Simulation summary

formula	case	theory	remark	result
Ta<sub>2</sub>C(0001) [P-3m1] on top of HfS<sub>2</sub>(0001) [P-3m1]	-	r2SCAN+rVV10 with HSE06 band edges	this method failed a lab check: a barrier's change between two metals on one substrate	E<sub>c</sub> − E<sub>F</sub> at the interface 0.25 eV; E<sub>F</sub> − E<sub>v</sub> at the interface 1.59 eV
P63/mmc PtSn(10-11) on F-43m AlSb(110)	-	r2SCAN+rVV10 with HSE06 band edges	this method failed a lab check: a barrier's change between two metals on one substrate	E<sub>c</sub> − E<sub>F</sub> at the interface 1.04 eV; E<sub>F</sub> − E<sub>v</sub> at the interface 0.51 eV
FeCo(110) [Pm-3m] on top of MgAl<sub>2</sub>O<sub>4</sub>(110) [Fd-3m]	-	r2SCAN+rVV10 with HSE06 band edges	this method failed a lab check: a barrier's change between two metals on one substrate	E<sub>c</sub> − E<sub>F</sub> at the interface 3.25 eV; E<sub>F</sub> − E<sub>v</sub> at the interface 4.02 eV
S substituting for Si at the Ti<sub>5</sub>Si<sub>3</sub>(0001)/Si(111) interface	2D concentration of 1.95×10¹⁴ atoms per cm²	r²SCAN	another sort of site lies lower; a lone dopant may differ; an idealized interface; this method failed its lab check	Schottky barrier height for electrons 0.46 eV; hole barrier height 0.32 eV
Ru<sub>2</sub>Si in contact with Si(111), with Sn segregation	-	r2SCAN with HSE06 band edges	this method failed its lab check	E<sub>c</sub> − E<sub>F</sub> at the interface 0.60 eV; E<sub>F</sub> − E<sub>v</sub> at the interface 0.52 eV
YSi<sub>2</sub>(11-20) [P6/mmm] on top of Rb<sub>2</sub>S<sub>5</sub>(001) [P2<sub>1</sub>2<sub>1</sub>2<sub>1</sub>]	-	r2SCAN+rVV10 with HSE06 band edges	this method failed a lab check: a barrier's change between two metals on one substrate	E<sub>c</sub> − E<sub>F</sub> at the interface 1.50 eV; E<sub>F</sub> − E<sub>v</sub> at the interface 1.26 eV
Sc in contact with ZnTe(001)	-	r2SCAN with HSE06 band edges	this method failed a lab check: a barrier's change between two contacts on one III–V crystal; this method failed a lab check: a barrier's change between two nitrides or other such compounds on Si or Ge	E<sub>c</sub> − E<sub>F</sub> at the interface 0.75 eV; E<sub>F</sub> − E<sub>v</sub> at the interface 1.21 eV
1L-MoSSe (S side down) in contact with Zn(0001)	-	r2SCAN+rVV10 with HSE06 band edges	this method failed a lab check: a barrier's change between two contacts, against spectra	E<sub>c</sub> − E<sub>F</sub> at the interface 0.226 eV; E<sub>F</sub> − E<sub>v</sub> at the interface 1.721 eV
ThNi<sub>2</sub>(10-11) [P6/mmm] on top of GaN(10-10) [P6<sub>3</sub>mc]	-	r2SCAN+rVV10 with HSE06 band edges	this method failed a lab check: a barrier's change between two metals on one substrate	E<sub>c</sub> − E<sub>F</sub> at the interface 1.07 eV; E<sub>F</sub> − E<sub>v</sub> at the interface 2.13 eV
ZrNi2Ga on CdSe(10-10)	-	r2SCAN with HSE06 band edges	this method failed its lab check	E<sub>c</sub> − E<sub>F</sub> at the interface -0.02 eV; E<sub>F</sub> − E<sub>v</sub> at the interface 1.44 eV
Cu(001)/CaO(001) (rock salt type) interface	-	r2SCAN+rVV10 with HSE06 band edges	-	E<sub>c</sub> − E<sub>F</sub> at the interface 2.68 eV
ScB<sub>2</sub> in contact with InAs(001)	-	r2SCAN with HSE06 band edges	this method failed its lab check	E<sub>c</sub> − E<sub>F</sub> at the interface -0.39 eV; E<sub>F</sub> − E<sub>v</sub> at the interface 0.63 eV
HfSi<sub>2</sub>(010) [Cmcm] on top of BaTiO<sub>3</sub>(100) [Amm2]	-	r2SCAN+rVV10 with HSE06 band edges	this method failed a lab check: a barrier's change between two metals on one substrate	E<sub>c</sub> − E<sub>F</sub> at the interface 0.33 eV; E<sub>F</sub> − E<sub>v</sub> at the interface 3.19 eV
Nb<sub>3</sub>Sb in contact with AlN(0001)	-	r2SCAN with HSE06 band edges	this method failed its lab check	E<sub>c</sub> − E<sub>F</sub> at the interface 2.42 eV; E<sub>F</sub> − E<sub>v</sub> at the interface 3.19 eV
ScAl<sub>3</sub> in contact with 6H-SiC(0001)	-	r2SCAN with HSE06 band edges	this method failed its lab check	E<sub>c</sub> − E<sub>F</sub> at the interface 0.54 eV; E<sub>F</sub> − E<sub>v</sub> at the interface 2.37 eV
C49-TiSi<sub>2</sub>(131) contact to Si(111) with interstitial oxygen at the interface	2D concentration of 1.3×10¹⁴ atoms per cm²	HSE06	another sort of site lies lower; an idealized interface; the same calculation in r2SCAN failed its lab check	Schottky barrier height for electrons 0.83 eV; hole barrier height 0.32 eV
interface between Nb<sub>0.6</sub>Si<sub>0.4</sub>O<sub>1.97</sub>N<sub>0.22</sub> and GaN	-	r2SCAN with hybrid band edges	a learned potential made the glass; this method failed a lab check: barrier for electrons	CBO (barrier for electrons) 1.159 eV
interface between BO<sub>1.29</sub>N<sub>0.14</sub> and 4H-SiC	-	r2SCAN with hybrid band edges	a learned potential made the glass; this method failed a lab check: barrier for electrons	CBO (barrier for electrons) 3.35 eV
Al(001)/MgF<sub>2</sub>(100) (rutile type) interface	-	r2SCAN+rVV10 with HSE06 band edges	-	E<sub>c</sub> − E<sub>F</sub> at the interface 2.61 eV
interfacial O impurity on an carbon lattice site, TiC(111) on 4H-SiC(000-1)	2D concentration of 3.05×10¹⁴ atoms per cm²	r²SCAN	the cell has a built-in field; a lone dopant may differ; an idealized interface; this method failed its lab check on Si and Ge	Schottky barrier height for electrons 0.50 eV; hole barrier height 2.10 eV
Pb(111)/LaAlO<sub>3</sub>(11−20) (rhombohedral perovskite type) interface	-	r2SCAN+rVV10 with HSE06 band edges	-	E<sub>c</sub> − E<sub>F</sub> at the interface 1.49 eV
1L-SnS in contact with ZrSiSe	-	r2SCAN+rVV10 with HSE06 band edges	this method failed a lab check: a barrier's change between two contacts, against spectra	E<sub>c</sub> − E<sub>F</sub> at the interface 1.724 eV; E<sub>F</sub> − E<sub>v</sub> at the interface 0.413 eV
LaB<sub>6</sub> in contact with GaN(000-1)	-	r2SCAN with HSE06 band edges	this method failed its lab check	E<sub>c</sub> − E<sub>F</sub> at the interface 1.03 eV; E<sub>F</sub> − E<sub>v</sub> at the interface 2.13 eV
Ni(111) on La-ended La2SiO5(010) (X1 oxyorthosilicate structure)	-	r2SCAN+rVV10 with HSE06 band edges	-	E<sub>c</sub> − E<sub>F</sub> at the interface 2.45 eV